Calculated properties

| Crystal | System | Method | Remark | Result |
|---|---|---|---|---|
| gaseous Ni(O)H | name: hydridooxonickel | ωB97M-V//ωB97X-D3(BJ) | a ground state's spin is unsure | spin degeneracy of the electronic ground state 4 |
| gas-phase dissociative electron attachment e⁻ + CoCl2(SMe2) → CoCl(SMe2)⁻ (as loosely held pieces) + Cl | - | B2GP-PLYP-D3(BJ)//ωB97X-D3(BJ) | not checked against measurements; a ground state's spin is unsure | reaction threshold energy from thermochemistry at 0 K 2.60 eV |